DFT results

r²SCAN gives PdPtCo2 in P4/mmm a net moment of 1.25 μB per atom.
AM05 predicts that Pt3Fe2 in I4/mmm (on the lattice of Fe2Ni3) has a net moment of 0.93 μB per atom.
AM05 predicts that Sc4NbV3Si4 in I-42m has a net moment of 0.04 μB per atom.
optPBE-vdW predicts that SnPtMn2 in F-43m (remark: not the ground state) has a net moment of 1.73 μB per atom.
WC gives Heusler NbCo2Al in Fm-3m a net moment of 0.47 μB per atom. Experimentally, it has a saturation moment per atom of 0.338 μB (L2_1).
rVV10 gives HfVSe3Te in P3m1 a net moment of 0.19 μB per atom.
PBEsol+SOC gives Ba2RuZnO6 in Fm-3m (+2% uniaxial strain along [111], other dimensions held) (remark: not the ground state) a net moment of 0.20 μB per atom.
PBEsol+SOC gives Sr2Co3O5 in Immm a net moment of 0.70 μB per atom.